First-principles data

compound & symmetry & system & method & remark & result \\
\hline
amorphous In-Zn oxide (In:Zn = 5:1) & - & In atom (with a share of the trapped electrons; neighbours O at 2.10, 2.17 and 2.24 Å; nearest metal In at 2.78 Å; 3.39 Å from the defect) at an O vacancy holding one H (charge -1; as H on metal; the missing O was bonded to 3 In; nearest metals In at 1.9 Å, In at 2.0 Å, In at 3.4 Å, In at 3.5 Å and Zn at 3.5 Å) & LAK ΔSCF on r2SCAN geometries & not checked against measurements; a learned potential made the glass; it may ionize in a larger cell; metals trap two of the electrons, and in HSE06 such forms are almost never as stable as charge +1; without the cell's charged background, about 0.2 eV higher per unit of positive charge & EB(In 3d) − ⟨EB(In 3d, defect-free film)⟩ -0.28 eV \\
bare Rh(111) & - & band of the bend of CH bonded to two C and Co (mixed with the C-C stretch of CH bonded to two C and Co; the 3rd highest in wavenumber of 6 such; 2 modes per cell) at the reacting site after the step CoCp(CO)2 → Co(C5H5)(CO)* + CO*, 1.0 nm² cell & PBEsol & such values missed their lab check in r2SCAN+rVV10; the product may have lower forms & intensity-weighted mean harmonic frequency 1028 cm^-1 \\
reactant-side complex (gas-phase protolysis, BCl2NH2 + NH3 → BCl(NH2)2 + HCl) & - & singlet & ωB97X-D3(BJ) & - & length of the B–Cl bond that is cleaved in the reaction 1.86 Å; B-Cl Mayer bond order (bond broken by the reaction) 1.14; length of the H–N bond that is cleaved in the reaction 1.02 Å; H-N Mayer bond order (bond broken by the reaction) 0.95; d(B–N) for the bond formed by the reaction 1.65 Å; boron-nitrogen bond order from Mayer analysis for the bond that the reaction forms 0.74 \\
OH-terminated α-cristobalite SiO2(101) with 4.9 single Si-OH groups per nm² & - & band of the bend of CH bonded to two C and Ru (mixed with the C-C stretch of CH bonded to two C and Ru; the 4th highest in wavenumber of 6 such; 2 modes per cell) at the reacting site after the step O-H* + RuCpEt(CO)2 → O-Ru(C5H5)(CO)2* + C2H6, 1.6 nm² cell & rev-vdW-DF2 & such values missed their lab check in r2SCAN+rVV10; the product may have lower forms & intensity-weighted mean harmonic frequency 997 cm^-1 \\
WN & Pm-3m & interstitial S, S takes a site of N and pushes that atom out, under 1 bar of S2, if no compound forms & r2SCAN+rVV10 on rescaled r2SCAN geometries & not checked against measurements; the lowest interstitial has a host atom off its site, which may take a high barrier to reach; in the undisturbed crystal it would dissolve less, bind to vacancies more strongly and perhaps move faster & base-10 logarithm of the solid solubility of sulfur at 100 °C in atoms per matrix atom -32.7; base-10 logarithm of the solid solubility of sulfur at 400 °C in atoms per matrix atom -20.2; base-10 logarithm of the solid solubility of sulfur at 800 °C in atoms per matrix atom -14.4 \\
amorphous In-Ga-O with In:Ga = 2:1 & - & O atom (bonded to 3 In at 2.05 to 2.09 Å), defect-free, quenched sample 3 & HSE06 on r2SCAN geometries & such values missed their lab check; a learned potential made the glass & electric quadrupole coupling constant C_Q of the O-17 nucleus 5.82 MHz \\
baddeleyite-type hafnium dioxide & - & H–O defect pair (H_{i}–O_{i}), net spin 1 μB at charge -2 and 0 μB at charge -3, in a metastable form at charge -2 & HSE06 & one charge is never the lowest (negative U); the pair isn't bound at some charges; the host also self-traps holes; such values missed their lab check & emission FWHM at 0 K for hole capture in charge state -3 0.54 eV \\
bare Ir(111) & - & Cl atom (bonded to In) of intact adsorbed InCl3, coverage 0.98 per nm² & RPBE ΔSCF on r2SCAN+rVV10 geometries & its lab check passed, but had no case like this; at best metastable, as a reacted form is lower; a charge-transfer final state, so the main line may lie higher & Cl 2p3/2 binding energy (referenced to the Fermi level, calibrated to one measured line) 197.85 eV \\
amorphous In2O3 & - & O atom (neighbours In at 2.06 Å (which has 4 O), In at 2.10 Å (5 O), In at 2.21 Å (6 O); 2.65 Å from the defect) at an O vacancy (charge +2; the missing O was bonded to 3 In; nearest metals In at 2.1 Å, In at 2.2 Å, In at 2.5 Å, In at 3.4 Å and In at 3.8 Å) & HSE06 on r2SCAN geometries & such values missed their lab check; a learned potential made the glass & electric quadrupole coupling constant C_Q of the O-17 nucleus 6.22 MHz; EFG asymmetry parameter η 0.30 \\
diamond cubic Si & Fd-3m & Bi on Si's site next to a vacancy of Si, charge +1, spin 1, about Cs symmetry, nucleus: Bi with 3 Si at 2.74 to 2.77 Å, part of the defect, 3.31 Å from the atom with the most spin & PBEsol on HSE06 geometries & the ground state is unsure; not a gapped ground state in this method; the isotropic part lacks core polarization & ²⁰⁹Bi isotropic hyperfine coupling constant A_iso 2203 MHz; b for ²⁰⁹Bi (A∥ = a + 2b) 13.7 MHz \\
amorphous In-Ga oxide (In:Ga = 1:2) & - & Ga atom (bonded to 5 O at 1.84 to 2.22 Å), defect-free, quenched sample 5 & r2SCAN & such values missed their lab check; a learned potential made the glass & ⁷¹Ga quadrupolar coupling constant C_Q -19.0 MHz; EFG asymmetry parameter η 0.48 \\
third transition state in the aqueous cleavage of the Si-Si bond of SiH(OH)-SiH2 in the ring SiH(OH)(SiH2)5 (a cluster model of amorphous silicon) by HF2⁻ & - & 3 further explicit waters, etchant at 1 mol/L, associative path; at this point: 3 H transfers & ωB97M-V/SMD//B3LYP-D4 & - & net atomic charge of the silicon centre from intrinsic atomic orbitals 1.29 e; net atomic charge of the leaving Si from IAO population analysis -0.13 e \\